Simulation summary

When an O atom (bonded to 1 Ga and 2 Zn at 1.81 to 1.99 Å) in InGaZnO₄ (amorphous, low density, 4.75 g/cm³) (pristine, quenched model 3) is calculated with HSE06 on r2SCAN geometries (remark: such values missed their lab check; a learned potential made the glass), the quadrupole coupling C_Q of ¹⁷O is 5.78 MHz.

When an O atom (bonded to 2 Ga and 1 Zn; to 3 Ga and 1 Zn without the defect; 3.44 Å from the defect) at interstitial H (charge -1; as a hydroxyl; nearest metals Ga at 2.4 Å, Ga at 2.5 Å, In at 2.6 Å, Ga at 2.7 Å and In at 2.9 Å) in amorphous InGaZnO_x (In/Ga/Zn molar ratio 1/4/1) is calculated with HSE06 on r2SCAN geometries (remark: such values missed their lab check; a learned potential made the glass; metals trap two of the electrons, and in HSE06 such forms are almost never as stable as charge +1; includes a lasting rearrangement of the glass), the quadrupole coupling C_Q of ¹⁷O is 5.48 MHz.

When an O atom (bonded to 4 In at 2.09 to 2.46 Å) in amorphous In-Ga oxide (In:Ga = 3:1) (defect-free, quenched sample 2) is calculated with r2SCAN with semicore states (remark: such values missed their lab check; a learned potential made the glass), the quadrupole coupling C_Q of ¹⁷O is 1.34 MHz.

When an O atom (bonded to 1 In and 2 Ga; to 1 In and 3 Ga without the defect; 1.79 Å from the defect) at an O vacancy (charge +2; the missing O was bonded to 2 In and 1 Ga; nearest metals Ga at 2.4 Å, In at 2.6 Å, Ga at 3.2 Å, In at 3.3 Å and Zn at 3.4 Å) in amorphous In-Ga-Zn oxide (In:Ga:Zn = 3:1:2) is calculated with r²SCAN (remark: such values missed their lab check; a learned potential made the glass), the quadrupole coupling C_Q of ¹⁷O is 4.14 MHz and the field-gradient asymmetry η is 0.84.

We ran LAK on r2SCAN geometries on an O atom (bonded to 2 In and 1 Ga; 2.83 Å from the defect) at an O vacancy holding two H (charge +2; as one H on metal and a hydroxyl; the missing O was bonded to 1 In and 3 Zn; nearest metals Zn at 1.7 Å, Zn at 2.2 Å, Zn at 2.2 Å, In at 2.5 Å and Zn at 3.0 Å) in amorphous InGaZnO_x (In/Ga/Zn molar ratio 2/1/3) (remark: such values missed their lab check; a learned potential made the glass) and found that its quadrupole coupling C_Q of ¹⁷O is 2.66 MHz.

When an O atom (bonded to 1 In, 2 Ga and 1 Zn at 1.85 to 2.24 Å) (the lower in coupling of 2 such) in amorphous In-Ga-Zn oxide (In:Ga:Zn = 1:2:1) (defect-free, quenched sample 1) is calculated with HSE06 on r2SCAN geometries (remark: such values missed their lab check; a learned potential made the glass), the quadrupole coupling C_Q of ¹⁷O is -2.33 MHz.

When an O atom (bonded to 2 In and 2 Ga at 1.91 to 2.26 Å) in amorphous In-Ga-Zn oxide (In:Ga:Zn = 2:2:1) (defect-free, quenched sample 3) is calculated with LAK on r2SCAN geometries (remark: such values missed their lab check; a learned potential made the glass), the quadrupole coupling C_Q of ¹⁷O is -2.31 MHz.

When an O atom (bonded to 4 In; 3.13 Å from the defect) at an O vacancy holding two H (charge +2; as one H on metal and a hydroxyl; the missing O was bonded to 4 In; nearest metals In at 2.1 Å, In at 2.2 Å, In at 2.3 Å, In at 2.6 Å and In at 3.6 Å) in amorphous indium-gallium oxide (2:1 In:Ga) is calculated with HSE06 on r2SCAN geometries (remark: such values missed their lab check; a learned potential made the glass), the quadrupole coupling C_Q of ¹⁷O is 2.39 MHz.

We ran HSE06 on r2SCAN geometries on an O atom (bonded to 3 In and 1 Zn; 3.75 Å from the defect) at an O vacancy (charge 0; the missing O was bonded to 3 In and 1 Ga; nearest metals In at 2.1 Å, In at 2.1 Å, Ga at 2.2 Å, In at 2.4 Å and In at 2.6 Å) in amorphous In-Ga-Zn oxide (In:Ga:Zn = 3:1:1) (remark: such values missed their lab check; a learned potential made the glass; it may ionize in a larger cell) and found that its quadrupole coupling C_Q of ¹⁷O is 2.38 MHz.

When an O atom (bonded to 1 In and 3 Zn; 3.53 Å from the defect) at interstitial H (charge +1; as a hydroxyl; nearest metals Zn at 2.5 Å, Zn at 2.5 Å, In at 2.7 Å, In at 2.9 Å and Zn at 3.1 Å) in amorphous indium-zinc oxide (1:2 In:Zn) is calculated with LAK on r2SCAN geometries (remark: such values missed their lab check; a learned potential made the glass; includes a lasting rearrangement of the glass), the quadrupole coupling C_Q of ¹⁷O is -3.12 MHz.

When an O atom (bonded to 4 In; 2.71 Å from the defect) at an O vacancy holding two H (charge 0; as two H on metals; the missing O was bonded to 4 In; nearest metals In at 1.8 Å, In at 2.4 Å, In at 2.5 Å, In at 3.1 Å and In at 3.7 Å) in non-crystalline In₂O₃ is calculated with LAK on r2SCAN geometries (remark: such values missed their lab check; a learned potential made the glass), the quadrupole coupling C_Q of ¹⁷O is 2.74 MHz.

When an O atom (bonded to 4 Ga; to 3 Ga without the defect; 3.32 Å from the defect) at an O vacancy (charge +2; the missing O was bonded to 3 Ga; nearest metals Ga at 2.2 Å, Ga at 2.3 Å, Ga at 2.7 Å, Ga at 3.3 Å and Ga at 3.8 Å) in non-crystalline Ga₂O₃ is calculated with HSE06 on r2SCAN geometries (remark: such values missed their lab check; a learned potential made the glass), the quadrupole coupling C_Q of ¹⁷O is 1.89 MHz.

We ran HSE06 on r2SCAN geometries on an O atom (bonded to 3 Ga at 1.83 to 1.95 Å) in amorphous gallium-zinc oxide (5:1 Ga:Zn) (pristine, quenched model 2) (remark: such values missed their lab check; a learned potential made the glass) and found that its quadrupole coupling C_Q of ¹⁷O is 4.55 MHz.

When an O atom (bonded to 1 Ga and 2 Zn at 1.85 to 1.98 Å) in amorphous gallium-zinc oxide (1:5 Ga:Zn) (pristine, quenched model 1) is calculated with HSE06 on r2SCAN geometries (remark: such values missed their lab check; a learned potential made the glass), the quadrupole coupling C_Q of ¹⁷O is 4.84 MHz.

When an O atom (bonded to 2 In, 1 Ga and 1 Zn; 2.50 Å from the defect) at an O vacancy holding one H (charge -1; as H on metal; the missing O was bonded to 3 In and 1 Zn; nearest metals In at 2.2 Å, In at 2.2 Å, Zn at 2.3 Å, In at 2.3 Å and Ga at 3.2 Å) in amorphous In-Ga-Zn oxide (In:Ga:Zn = 4:2:3) is calculated with HSE06 on r2SCAN geometries (remark: such values missed their lab check; a learned potential made the glass; it may ionize in a larger cell; metals trap two of the electrons, and in HSE06 such forms are almost never as stable as charge +1), the quadrupole coupling C_Q of ¹⁷O is -2.48 MHz.

We ran LAK on r2SCAN geometries on an O atom (bonded to 3 In and 1 Zn; 3.18 Å from the defect) at interstitial H (charge -1; as a hydroxyl; nearest metals In at 2.3 Å, In at 2.7 Å, Zn at 2.8 Å, In at 2.8 Å and Zn at 3.0 Å) in amorphous indium-zinc oxide (1:1 In:Zn) (remark: such values missed their lab check; a learned potential made the glass; it may ionize in a larger cell; metals trap two of the electrons, and in HSE06 such forms are almost never as stable as charge +1; includes a lasting rearrangement of the glass) and found that its quadrupole coupling C_Q of ¹⁷O is 2.12 MHz.